{"compound": "Cd4S2SeTe", "space_group": "P-4m2", "method": "PET-OMAD-S (machine-learned potential)", "Voigt–Reuss–Hill shear modulus [GPa]": 14.63, "VRH-averaged elastic modulus E [GPa]": 40.15, "elastic constant C11 [GPa]": 79.29, "elastic constant C12 [GPa]": 32.91, "elastic constant C13 [GPa]": 45.92, "elastic constant C33 [GPa]": 61.94}
{"compound": "In4Al3Sb4As3", "space_group": "Imm2", "method": "PET-OMat-S (machine-learned potential)", "Voigt–Reuss–Hill shear modulus [GPa]": 24.15, "VRH-averaged elastic modulus E [GPa]": 61.81, "polycrystalline Poisson's ratio ν (Hill average)": 0.280, "Vickers hardness (empirical model) [GPa]": 3.646, "longitudinal acoustic velocity (polycrystalline average) [km/s]": 4.045, "transverse elastic wave velocity in the polycrystal [km/s]": 2.237}
{"compound": "MoCr4Al", "space_group": "F-43m", "method": "PET-OMat-S (machine-learned potential)", "Voigt–Reuss–Hill shear modulus [GPa]": 91.31, "VRH-averaged elastic modulus E [GPa]": 241.1, "elastic constant C11 [GPa]": 338.1, "elastic constant C12 [GPa]": 166.3, "elastic constant C44 [GPa]": 95.12, "polycrystalline Poisson's ratio ν (Hill average)": 0.320}
{"compound": "Pt5CoAl4", "space_group": "No. 123", "method": "PET-OMat-S (machine-learned potential)", "Voigt–Reuss–Hill shear modulus [GPa]": 52.61, "VRH-averaged elastic modulus E [GPa]": 144.3, "elastic constant C11 [GPa]": 251.3, "elastic constant C12 [GPa]": 134.4, "elastic constant C13 [GPa]": 171.7, "elastic constant C33 [GPa]": 222.2}
{"compound": "ZnGaSnAs3", "space_group": "No. 44", "method": "PET-OMAD-S (machine-learned potential)", "Voigt–Reuss–Hill shear modulus [GPa]": 30.22, "VRH-averaged elastic modulus E [GPa]": 77.36, "polycrystalline Poisson's ratio ν (Hill average)": 0.280, "longitudinal acoustic velocity (polycrystalline average) [km/s]": 4.260, "transverse elastic wave velocity in the polycrystal [km/s]": 2.355, "θD from the mean sound velocity [K]": 269.7}
{"compound": "NbCoNi", "space_group": "No. 63", "method": "MACE-MPA-0 (machine-learned potential)", "Voigt–Reuss–Hill shear modulus [GPa]": 75.92, "VRH-averaged elastic modulus E [GPa]": 204.6, "polycrystalline Poisson's ratio ν (Hill average)": 0.348, "longitudinal acoustic velocity (polycrystalline average) [km/s]": 6.059, "transverse elastic wave velocity in the polycrystal [km/s]": 2.927, "θD from the mean sound velocity [K]": 415.0}
{"compound": "BaLuTe2F", "space_group": "No. 123", "method": "DFT-LDA", "Voigt–Reuss–Hill shear modulus [GPa]": 32.67, "VRH-averaged elastic modulus E [GPa]": 82.48, "elastic constant C11 [GPa]": 122.4, "elastic constant C12 [GPa]": 26.77, "elastic constant C13 [GPa]": 15.91}
{"compound": "PdP2", "space_group": "Pa-3", "system": "on the lattice of NiP2", "method": "GGA-PBEsol", "Voigt–Reuss–Hill shear modulus [GPa]": 116.6, "VRH-averaged elastic modulus E [GPa]": 313.2, "elastic constant C11 [GPa]": 570.9, "elastic constant C12 [GPa]": 212.8, "elastic constant C44 [GPa]": 86.97}
{"compound": "Pb3CdSSe3", "space_group": "No. 8", "method": "r²SCAN", "Voigt–Reuss–Hill shear modulus [GPa]": 23.28, "VRH-averaged elastic modulus E [GPa]": 60.79, "polycrystalline Poisson's ratio ν (Hill average)": 0.305, "longitudinal acoustic velocity (polycrystalline average) [km/s]": 3.290, "transverse elastic wave velocity in the polycrystal [km/s]": 1.741}
{"compound": "CuIn4", "space_group": "No. 229", "method": "PET-OMat-S (machine-learned potential)", "Voigt–Reuss–Hill shear modulus [GPa]": 11.85, "VRH-averaged elastic modulus E [GPa]": 32.62, "elastic constant C11 [GPa]": 73.52, "elastic constant C12 [GPa]": 29.37, "elastic constant C44 [GPa]": 7.60, "polycrystalline Poisson's ratio ν (Hill average)": 0.377}
{"compound": "3R-silver indium oxide", "method": "r²SCAN", "Voigt–Reuss–Hill shear modulus [GPa]": 30.19, "VRH-averaged elastic modulus E [GPa]": 83.90, "elastic constant C11 [GPa]": 179.8, "elastic constant C12 [GPa]": 75.45, "elastic constant C13 [GPa]": 86.89}
{"compound": "ZrRuCoAl", "space_group": "F-43m", "method": "MACE-MPA-0 (machine-learned potential)", "Voigt–Reuss–Hill shear modulus [GPa]": 94.92, "VRH-averaged elastic modulus E [GPa]": 242.7, "elastic constant C11 [GPa]": 299.0, "elastic constant C12 [GPa]": 124.1, "elastic constant C44 [GPa]": 100.2, "polycrystalline Poisson's ratio ν (Hill average)": 0.278}